First-principles data

| Crystal | Case | Functional | d(Si–Sb) for the bond to the leaving group [Å] |
|---|---|---|---|
| the intermediate in the aqueous oxidation of the Si-Sb bond of Si(OH)3-SbH2 (a cluster model of antimony-doped silicon) by HO2⁻ | 3 further explicit waters, etchant at 1 mol/L, multistep oxidation; at this point: adduct | B3LYP-D4/C-PCM | 2.659 |